DFT results

The reaction CHO2* + H2 → HCOOH + H* at a full inhibitor layer of HCOOH (bound by HCOOH + OH* → CHO2* + H2O; 1.4 per nm²) on methylated amorphous SiO2 (a model of SiOCH), with 2.8 Si-CH3 and 1.4 OH per nm² (1.45 nm² cell, gas at 10 Pa) was studied in transition-state theory on ωB97M-V//r²SCAN+rVV10 (remark: r2SCAN+rVV10 missed its lab check on layers' densities and losses; one patch of a glass that a learned potential made; the loss may only thin the layer; the slab may have a lower form), where its log10 of the net rate per site in s⁻¹ at 150 °C, ignoring competing reactions equals -21.9, its log10 of the net rate per site in s⁻¹ at 250 °C, ignoring competing reactions equals -17.3, its log10 of the net rate per site in s⁻¹ at 350 °C, ignoring competing reactions equals -14.2 and its log10 of the net rate per site in s⁻¹ at 450 °C, ignoring competing reactions equals -12.0.
Within transition-state theory on r²SCAN+rVV10, the reaction [C2H3O2]* + Hf(NO3)4 → NO3* + [C2H3O2]Hf(NO3)3 at a full inhibitor layer of acetic acid (bound by AcOH + NH2* → C2H3O2* + NH3; 4.3 per nm²) on amorphous Si3N4, surface groups: 4.3 NH2/nm² + 4.3 NH/nm² (at a gas pressure of 10 Pa, in a 1.16 nm² simulation cell) (remark: not checked against measurements; from a constrained structure, not a true saddle; its edge-sharing tetrahedra may be unusually reactive; one patch of a glass that a learned potential made; the slab has a lower form; with estimated vibrations) is found to have a log10 of the net rate per site in s⁻¹ at 150 °C, ignoring competing reactions of -21.1, a log10 of the net rate per site in s⁻¹ at 250 °C, ignoring competing reactions of -17.7 and a log10 of the net rate per site in s⁻¹ at 350 °C, ignoring competing reactions of -15.5.